Calculations on a native Zn interstitial (Zn_i) in cation-ordered wurtzite WZn3N4 with HSE (remark: further charges may be stable) yield a trap level Et − Ev (+2/0) of 2.78 eV and a trap depth Ec − Et (+2/0) of 1.06 eV.